First-principles data

| Crystal | Space group | System | Functional | Remark | Highest Γ-point phonon frequency [1/cm] |
|---|---|---|---|---|---|
| WRb3O3F3 | R3, no. 146 | at the lattice parameters of K3WO3F3 | r²SCAN | without LO-TO splitting | 947 |
| Ga4InSb5 | Imm2, no. 44 | - | GGA-PBEsol | without LO-TO splitting | 216 |
| TiCaK2S4 | P2/m, no. 10 | - | r²SCAN | without LO-TO splitting | 312 |
| Cd4SSeTe2 | R3m, no. 160 | +1% (0001) biaxial strain | Stillinger-Weber (force field) | without LO-TO splitting | 338 |
| Ga2CdO4 | Fd-3m, no. 227 | at the lattice parameters of CdIn2O4 | r2SCAN+D3(BJ) | without LO-TO splitting | 561 |
| Sn3Ge5 | Cm, no. 8 | +1% (001) biaxial strain | GGA-PBEsol | without LO-TO splitting | 252 |
| Ga2AgSc3 | P4/mmm, no. 123 | - | PET-OMAD-S (machine-learned potential) | without LO-TO splitting | 216 |
| PbPdBaSi2 | I4mm, no. 107 | at the lattice parameters of BaPdGeSi2 | r²SCAN | without LO-TO splitting | 327 |
| TiTa2Si2C5 | P3m1, no. 156 | under biaxial strain of -4.5% in the (11-20) plane, other dimensions fixed | r²SCAN | without LO-TO splitting | 887 |
| Ca3BSbO3 | P63/mmc, no. 194 | - | r2SCAN+D4 | without LO-TO splitting | 1279 |
| Zn2MgSrGe2 | P-3m1, no. 164 | under biaxial strain of -2.4% in the (0001) plane, other dimensions fixed | PET-MAD-S 1.6 (machine-learned potential) | without LO-TO splitting | 249 |
| W4Se5Te3 | P3m1, no. 156 | - | r2SCAN+rVV10 | without LO-TO splitting | 301 |